First-principles data

Compound & Symmetry & Functional & E$_{form}$ [eV atom⁻¹] \\
\hline
CoCuAl$_{3}$ & P3m1 & DFT-PBE & -0.4 \\